DFT results

With r2SCAN, we obtain for Cu2HgGeSeS3 (Cm) an effective mass of electrons of 0.09 m_0.
Calculations on Tl3PbCu2F9 (C2/m) with r2SCAN yield an effective mass of electrons of 22.00 m_0.
With r2SCAN, we obtain for RaSrHfSnO6 (F-43m, No. 216) an effective mass of electrons of 0.36 m_0.
With r2SCAN+rVV10, we obtain for C4H8AgFN8 (P-1, No. 2) an effective mass of electrons of 1.80 m_0.
With r2SCAN+U, we obtain for the rubidium iron chromium oxide RbFeCr2O8 (Pnma, No. 62) an effective mass of electrons of 15.00 m_0.
With r2SCAN+U, we obtain for Ba2Sm2Fe4O11 (Cmmm) an effective mass of electrons of 2.50 m_0.
With r2SCAN, we obtain for Cs2SiB4O9 (C2, No. 5) an effective mass of electrons of 0.61 m_0.
With r2SCAN+U, we obtain for the potassium chromium fluoride KCrF3 (C2/m, No. 12) an effective mass of electrons of 3.70 m_0.